Sc3TiO6(0001) (R-3, rhombohedral) by DFT-r2SCAN (remark: on (0001), next to Ti) -> energy of H2's fragments side by side in r2SCAN -1.02 eV